## BaCu₂AgIn in I4mm
PET-OMat-S (machine-learned potential) results
remark: doubtful: the cell and its end members may not have kept one structure
ΔH_mix relative to BaAg₃In (I4mm) and BaCu₃In (I4mm): 3.300 meV atom⁻¹